[PBEsol on rescaled r2SCAN geometries] hexagonal Re in P63/mmc, interstitial H (H_i), ground-state configuration, H adjacent to 6 Re, H2 gas as the H reservoir: solution energy E_sol excluding zero-point energy = -0.05 eV, solution energy with zero-point vibrational energy (ZPVE) evaluated at the r2SCAN level = -0.01 eV
[ωB97X-D3(BJ)] gaseous YCl2(SMe)⁻, doublet, anion of: dichloro(methanethiolato)yttrium: zero-point energy = 1.101 eV, minimum harmonic frequency ω_min = 50 cm^-1, highest harmonic vibrational frequency = 3148 cm^-1
[PBEsol ΔSCF on r2SCAN+rVV10 geometries] silicon (100) surface (2×1) whose dimers each carry one hydrogen atom and one OH group, with all the groups on the same side of the row, Cl atom (bonded to Si of the surface; one of 2 alike) of reacted Cl2 (split into 2 × Cl (on Si)), adsorbed at an areal density of 0.85/nm² (remark: other products may be lower): Cl 2p3/2 binding energy (referenced to the vacuum level of the adsorbate-free surface, calibrated to one measured line) = 203.74 eV
[PBE0-D3(BJ)/SMD//B3LYP-D4] H3PO4-induced splitting of In(OH)2(H2O)-NH2 (InN model cluster) at its In–N bond under aqueous conditions, pathway with the entering group first bound to the metal, at 1 M etchant with 3 more explicit waters (remark: this method missed its lab check; includes the metal's uptake of water; the metal may hold too few waters): relative Gibbs energy of the pre-reactive complex (25 °C, separated reactants as zero) = -41.9 kJ/mol, free energy of the In–O bond-forming transition state TS1 relative to the isolated reactants at 25 °C = -31.2 kJ/mol, G(intermediate) − G(separated reactants) at 25 °C (bond intact, new non-aqua ligand on the metal) = -68.8 kJ/mol, Gibbs free energy of TS2 (In–N bond cleavage) relative to the separated reactants at 25 °C = -9.0 kJ/mol, G(product complex) − G(separated reactants) at 25 °C = -51.7 kJ/mol